Within r2SCAN meta-GGA, Cu2Al3 [No. 164] is found to have a spin polarization P of the electric current (P < 0 for minority spin) of 0.00 %, a lowest intraband plasma frequency over all polarization directions of 5.79 eV, a max. eigenvalue of the ω_p tensor of 6.42 eV, a ρ_0λ of 14.0 10⁻¹⁶ Ω m², a ρλ along the best axis of 13.3 10⁻¹⁶ Ω m² and a ρλ along the worst axis of 15.5 10⁻¹⁶ Ω m².

AlSiSe3 [No. 148] was studied in r2SCAN meta-GGA, where its mean atomic volume equals 23.7 Å³ per atom.

Within r2SCAN+U, Mn2V3O8 [No. 12] (remark: without scattering by spins) is found to have a lattice thermal conductivity along the a axis at 300 K from the Boltzmann transport equation with r2SCAN+U of 5.16 W m-1 K-1, a κ_lat,b (300 K, BTE, r²SCAN+U) of 5.01 W m-1 K-1, a phonon thermal conductivity in the c direction at 300 K from the BTE with r2SCAN+U force constants of 6.84 W m-1 K-1, a maximum directional κ_L at 300 K from the r2SCAN+U phonon Boltzmann transport equation of 6.85 W m-1 K-1 and an average lattice thermal conductivity of the isotopically pure crystal at 300 K (BTE, r2SCAN+U) of 5.55 W m-1 K-1.

Pd5Te6 [No. 12] was studied in r2SCAN+rVV10, where its mean atomic volume equals 23.3 Å³ per atom.

Within r2SCAN meta-GGA, Pd2AsTe [No. 14] is found to have a K_0 of 92 GPa.

Within r2SCAN meta-GGA, Ho6ErS8 [No. 225] is found to have a shear modulus of 57 GPa and a modulus of elasticity of 142 GPa.

Within HSEsol, LiInGe2Se6 [No. 9] is found to have a net spin moment of 0.00 μB/atom.

orthorhombic Sr2Ge [Pnma] (temperature: 600) was studied in r2SCAN meta-GGA, where its κ_L,c(600 K) from DFT (r2SCAN) + phonon BTE equals 0.75 W m-1 K-1.

Within r2SCAN meta-GGA, Zn2VO4 [No. 91] is found to have a K_0 of 180 GPa.

Ti3Pd2 [No. 139] (non-spin-polarized) was studied in r2SCAN meta-GGA, where its ρ_calc equals 7.53 g cm⁻³, its cohesive energy equals 4.92 eV per atom and its Fermi-level density of states equals 0.78 per eV per atom.

LiO2H3 [No. 12] (temperature: 300) was studied in Boltzmann equation in PET-MAD, on a structure that the potential relaxed and DFT didn't, where its Λ at κ_cum/κ_L = 0.5 (MLP-based phonon BTE, 300 K) equals 9.2 nm.

InGaAsP [No. 160] was studied in r2SCAN+rVV10, where its formation energy with respect to competing phases equals 43 meV per atom and its cohesive energy equals 3.47 eV per atom.

Within r2SCAN meta-GGA, a (110)-oriented AgCu2PSe4 surface [No. 121] (remark: may be polar) is found to have a surface formation energy of 0.38 J m⁻².

YMo16O44 [P1] was studied in r2SCAN+U, where its shear modulus equals 27 GPa and its modulus of elasticity equals 65 GPa.

Ir3Ge7 [No. 229] was studied in r2SCAN meta-GGA, where its direction-averaged CLTE at 300 K (full QHA with r2SCAN) equals 9.9 ppm/°C and its proportion of the positive part of the thermal expansion coefficient α at 300 K cancelled by phonons with Grüneisen parameter γ < 0, from the r2SCAN functional equals 0.00 %.

Within r2SCAN meta-GGA, NbNiB2 [No. 62] is found to have a spectral width of the hyperbolic region of 0.00 eV, a CIELAB chroma of 7, a L* of 77.6, a CIELAB red–green component of 0.00, a b* of 7 and a minimum plasma energy over polarizations of 2.00 eV.